Computed values

A dilute Te solute in YGa2 intermetallic in P6/mmm, #191 was studied in r2SCAN meta-GGA, where its Te–vacancy binding energy equals 1.64 eV.